DFT results

According to r2SCAN, Ru substituting for Co in CsCl-type CoSi (Pm-3m) (1 in 16) (remark: doubtful: the average over energy may be far from the value at the Fermi level itself, and can even change the other way) has a density of states N(E) averaged over approximately EF ± 0.4 eV of 0.268 states/eV per atom and a spin polarization around the Fermi energy of -8.13 %.